Simulation summary

With RPBE//r2SCAN+rVV10, we obtain for the etch step (*Si)SiI3 + HI(g) → *SiH + SiI4(g) (HI breaking the last Si-Si back bond; once the site has reacted with 2 HI) on hydrogen-terminated silicon (111) with one Si-H bond per top-layer atom (1.15 nm² surface cell) (remark: not checked against measurements; a better way to the gas may need less; may include the relief of strain in an etched pit; other bonds change too; the product probably lies well above its usual form) a desorption energy of the gaseous product of -0.28 eV.
Calculations on the etch step (*N)2(*NH)SiBr + H2O(g) → (*N)2(*NH)Si(OH) + HBr(g) (H2O replacing Br) on β-Si3N4(0001) with 6.0 NH2 and 6.0 NH per nm² (1.50 nm² cell) with HSE06-D3(BJ)//r2SCAN+rVV10 with a CCSD(T) cluster correction (remark: not checked against measurements; a better way to the gas may need less) yield a desorption energy of the gaseous product of 0.40 eV.
Calculations on the etch step *Ga + *SbH2 + HF(g) → *Ga-F + SbH3(g) (HF turning SbH2 into SbH3; once the site has reacted with 2 HF) on clean (110) surface of GaSb (1.58 nm² surface cell) with rev-vdW-DF2//r2SCAN+rVV10 (remark: not checked against measurements; a better way to the gas may need less; the reference surface relaxed to a lower form) yield a desorption energy of the gaseous product of 0.66 eV.
With HSE06-D3(BJ)//r2SCAN+rVV10, we obtain for the etch step (*O)3SiCl + HF(g) + HF(g) → (*O)2SiClF + *OH + HF(g) (HF breaking the Si-O back bond, with a second HF as the proton's relay) on Cl/α-cristobalite SiO2(101) at a coverage of 4.9 nm⁻² (1.63 nm² surface cell) (remark: not checked against measurements; a better way to the gas may need less) a desorption energy of the gaseous product of 0.16 eV.
With RPBE//r2SCAN+rVV10, we obtain for the ligand transfer F* + SiHCl(CH3)2 → H* + SiFCl(CH3)2, which hands H to a top Al atom (originally bonded to 5 F) on fivefold-coordinated site on the α-AlF3 (01-12) surface (1.92 nm² surface cell) (remark: not checked against measurements; includes a rearrangement after desorption) a desorption energy of the gaseous product of -1.48 eV.
Calculations on the etch step *OH + *OH → *O + H2O(g) (H2O forming from OH and a neighbouring OH; once the site has reacted with 2 HCl) on SrTiO3(001) (tetragonal phase, TiO2 termination, no adsorbates) (1.21 nm² surface cell) with RPBE//r2SCAN+rVV10 (remark: not checked against measurements; a better way to the gas may need less) yield a desorption energy of the gaseous product of 0.40 eV.
Calculations on the reaction O-SiMe2(NMe2)* + H2O → O-SiMe2(OH)* + HNMe2 (co-reactant's ligand exchange; following O-H* + SiMe2(NMe2)2 → O-SiMe2(NMe2)* + HNMe2; the grafted Si is bonded to one O of the surface) on amorphous InGaZnO4 with a surface OH density of 6.9 nm⁻² (1.16 nm² supercell) with rev-vdW-DF2//r2SCAN+rVV10 (remark: not checked against measurements; includes a rearrangement after desorption; one patch of a glass that a learned potential made; the by-product is still bonded) yield a desorption energy of the gaseous product of -0.51 eV.
Calculations on the ligand transfer F* + Si(CH3)3(NMe2) → NMe2* + SiF(CH3)3, which hands NMe2 to a top In atom (originally bonded to 6 F) on (01-12) surface of InF3 (1.17 nm² surface cell) with HSE06-D3(BJ)//r2SCAN+rVV10 (remark: not checked against measurements; includes a rearrangement after desorption) yield a desorption energy of the gaseous product of -0.09 eV.
Calculations on the etch step (*Si)SiF3 + *Ge-F → *Si-*Ge + SiF4(g), where the two that stay were already bonded before the step (SiF4 leaving, with a neighbour's F; once the site has reacted with 2 F2) on fluorine-passivated Si0.5Ge0.5(100)-2×1 surface with a single F bonded to every dimer atom (starting coordination of the Si site: 3 F at 1.56, 1.58, 1.60 Å + 1 Si at 2.33 Å, scissile bond 2.33 Å, A_cell = 1.22 nm²) with r2SCAN+rVV10 (remark: this method missed its lab check on desorption; includes a rearrangement after desorption; may include the relief of strain in an etched pit; one random arrangement of the alloy) yield a desorption energy of the gaseous product of -0.11 eV.
Calculations on the etch step *Ga + *AsH + HF(g) + NH3(g) → *Ga-F + *AsH-H + NH3(g) (HF splitting its H-F bond over Ga and AsH, with NH3 as the proton's relay) on GaAs(110) with one OH on each top Ga and one H on each top As (1.35 nm² surface cell) with ωB97M-V//r2SCAN+rVV10 (remark: not checked against measurements; a better way to the gas may need less; other bonds change too; the surface is metastable, as it has a lower form) yield a desorption energy of the gaseous product of 0.65 eV.
With HSE06-D3(BJ)//r2SCAN+rVV10, we obtain for the reaction Zn(CH3)2(g) + H* → ZnCH3* + CH4(g) (exchange with a surface group; the molecule's C atom bonds to the surface group's H atom, and the rest of the molecule stays on the surface) at a surface P atom on H-covered InP(001), 2×2 reconstructed (one hydrogen atom per dimer, 1.39 nm² surface cell) (remark: not checked against measurements) a desorption energy of the gaseous product of 0.18 eV.
With rev-vdW-DF2//r2SCAN+rVV10, we obtain for the etch step *TiF2 + *O + HF(g) + H2O(g) → *TiF2-F + *O-H + H2O(g) (HF splitting its H-F bond over TiF2 and O, with H2O as the proton's relay) on fluorinated rutile TiO2(110), with 5.2 terminal F and 5.2 bridging F per nm² (at a site where one Ti atom starts bonded to O at 1.86, O at 1.90, O at 1.90, O at 2.02, F at 1.97, F at 1.97 Å, 1.15 nm² cell) (remark: not checked against measurements; a better way to the gas may need less; sensitive to the slab's thickness; the product is barely a minimum; the surface is metastable, as it has a lower form) a desorption energy of the gaseous product of 0.58 eV.
Calculations on the etch step (*Ge)2(*GeH)Ge(SH) + H2O(g) + H2O(g) → (*Ge)(*GeH)Ge(OH)(SH) + *GeH + H2O(g) (H2O breaking the Ge-Ge back bond, with a second H2O as the proton's relay) on Ge(100)-(2×1) with one SH and one H on each dimer, all SH on the same side of the dimer row (starting bond lengths at the Ge site: S 2.26, Ge 2.45, Ge 2.46, Ge 2.50 Å, 1.28 nm² cell) with ωB97M-V//r2SCAN+rVV10 (remark: not checked against measurements; a better way to the gas may need less) yield a desorption energy of the gaseous product of 0.56 eV.
With r2SCAN+rVV10, we obtain for the etch step *AlF2 + *O + HF(g) + H2O(g) → *AlF2-F + *O-H + H2O(g), where F is shared with Al (HF splitting its H-F bond over AlF2 and O, with H2O as the proton's relay) on amorphous Al2O3 with a surface F coverage of 7.2 nm⁻² (initial bonded neighbors of the site's Al atom: F 1.65 Å, F 1.72 Å, O 1.79 Å, O 1.82 Å, 1.11 nm² slab cell) (remark: not checked against measurements; a better way to the gas may need less; one patch of a glass that a learned potential made; one site of one small amorphous model; other bonds change too; the surface is metastable, as it has a lower form) a desorption energy of the gaseous product of 1.16 eV.
With rev-vdW-DF2//r2SCAN+rVV10, we obtain for the etch step *Sn + *OH + HBr(g) → *Sn-Br + H2O(g) (HBr turning OH into H2O; once the site has reacted with 1 HBr) on SnO2(110) (rutile, P4_2/mnm, clean surface) (1.29 nm² surface cell) (remark: not checked against measurements; a better way to the gas may need less; sensitive to the slab's thickness) a desorption energy of the gaseous product of 1.96 eV.
With rev-vdW-DF2//r2SCAN+rVV10, we obtain for the etch step *PdBr + *Br → PdBr2(g) (the Pd is an adatom, and takes Br from the terrace) on Pd(111) with 1.0 Br per nm² on its terrace (1.05 nm² cell) (remark: not checked against measurements; its electronic state is in doubt; the open-shell product is less sure) a desorption energy of the gaseous product of 3.89 eV and a desorption energy of the gaseous product (from its lowest adsorbed form found) of 4.06 eV.